Computed values

1. CsGaP in Immm: r2SCAN volume 37.5 Å³ per atom
2. In2AsP in P-4m2: HSE06 volume 27.1 Å³ per atom
3. Y3SiSe2 in Immm: r²SCAN+rVV10 formation energy -1.77 eV per atom
4. CuCdSnGeSiAs5 in P1, temperature: 300: r²SCAN+rVV10 lattice thermal conductivity along c at 300 K by the Boltzmann equation in r2SCAN 7.56 W/(m K)
5. Na4Ag2O(1 0 1) slab in P4/nmm: r2SCAN work function 2.54 eV
6. scheelite-type hafnium orthosilicate in I41/a: MPB, on r²SCAN with the gap of HSE06 shortest wavelength at which a waveguide's dispersion is anomalous 489 nm
7. VB3 in R-3m: linear response in PBEsol electron-phonon coupling λ 0.32
8. ZrSn2Se4 in Pbam: r²SCAN's bands fitted to HSE06's (with spin-orbit coupling) band gap of the bands used, in HSE06 with spin-orbit coupling 0.99 eV
9. HfZrO2S2 in P4mm: HSE06 computed least direct gap 1.76 eV, density 7.51 g/cm³, energy above competing phases 38 meV/atom
10. Cr3Rh2O12 in Pbcn: r²SCAN+U bulk modulus 75 GPa
11. Pt2SnSiSe2 in R3, temperature: 900, bands: hse06, carriers: holes, doping: 19: AMSET without the carriers' screening of phonons (r²SCAN's bands fitted to HSE06's, with spin-orbit coupling) mobility of holes at 900 K by AMSET 56 cm²/(V s), mobility of holes at 900 K by AMSET along the second-best axis 56 cm²/(V s), share of polar phonons in the pure crystal's scattering of holes at 900 K 89 %, rate at which polar phonons scatter holes in the pure crystal at 900 K 54.2 per ps, mobility with 10¹⁹ holes per cm³ at 900 K by AMSET 47 cm²/(V s), conductivity with 10¹⁹ holes per cm³ at 900 K by AMSET 76 S/cm
12. Ag3Cu5O4 in C2/m, temperature: 300: Boltzmann equation in r²SCAN+U mean lattice thermal conductivity at 300 K by the Boltzmann equation in r2SCAN+U 1.37 W/(m K), lattice thermal conductivity in its worst direction at 300 K by the Boltzmann equation in r2SCAN+U 1.03 W/(m K), ratio of the best direction's lattice thermal conductivity to the worst's at 300 K by the Boltzmann equation in r2SCAN+U 1.59, mean width of the phonons, as a share of their frequency, at 300 K by the Boltzmann equation in r2SCAN+U 4.84 %, share of the lattice thermal conductivity that is tunnelling between modes at 300 K by the Boltzmann equation in r2SCAN+U 20.34 %
13. OsGaAs in C2/m: r²SCAN+rVV10 density 11.80 g/cm³, energy above competing phases 178 meV/atom, cohesive energy 5.01 eV/atom, states at Fermi level 0.07 per eV per atom
14. ScTi6Sn4 in R-3m: r2SCAN (remark: the magnetic order is undecided) largest atomic moment 0.86 μB, magnetisation 0.34 T, size of the spin polarisation at Fermi level 44 %, lead of parallel spins over the best other order 3 meV per magnetic atom
15. Rb2Cu2SiSe4 in Ibam, temperature: 300: Boltzmann equation in PET-MAD, on a structure that the potential relaxed and DFT didn't mean lattice thermal conductivity at 300 K by the Boltzmann equation in a learned potential 0.58 W/(m K), lattice thermal conductivity in its best direction at 300 K by the Boltzmann equation in a learned potential 0.63 W/(m K), lattice thermal conductivity in its worst direction at 300 K by the Boltzmann equation in a learned potential 0.50 W/(m K), ratio of the best direction's lattice thermal conductivity to the worst's at 300 K by the Boltzmann equation in a learned potential 1.25, mean lattice thermal conductivity with one isotope of each element at 300 K by the Boltzmann equation in a learned potential 0.62 W/(m K), mean width of the phonons, as a share of their frequency, at 300 K by the Boltzmann equation in a learned potential 7.16 %
16. CuWTe2Cl in P3m1: HSE06+D3 volume 21.4 Å³ per atom
17. Cs4PbFeO6 in Amm2: r²SCAN+U computed band gap 0.57 eV
18. Co3Si7 in Im-3m: time-dependent r²SCAN main peak of electron energy loss by TDDFT 21.0 eV
19. YMg2 in I4/mmm: r2SCAN root-mean-square Fermi velocity 5.83 10⁵ m/s, plasma frequency along a 5.02 eV, plasma frequency along b 5.02 eV, plasma frequency along c 4.48 eV
20. Na2GeS3 in P21/c: evGW0 from r²SCAN least direct gap by evGW0 4.72 eV
21. ReRuOsB6(10-12) slab in P-3m1: r2SCAN work function 5.14 eV
22. Cs6K4Pd3Pt2C10 in Cm, temperature: 300: r2SCAN mean lattice thermal conductivity with one isotope of each element at 300 K by the Boltzmann equation in r2SCAN 1.95 W/(m K), share of the heat-carrying phonons' scattering that is by four-phonon collisions at 300 K by the Boltzmann equation in r2SCAN 21.7 %, free path beyond which half of the heat is carried at 300 K by the Boltzmann equation in r2SCAN 8.6 nm
23. BaSnGe(0 0 1) slab in Pnma: r2SCAN ionization energy 3.45 eV
24. germanium diiodide(10-17) slab in R-3m: r²SCAN+rVV10 surface energy 0.20 J/m²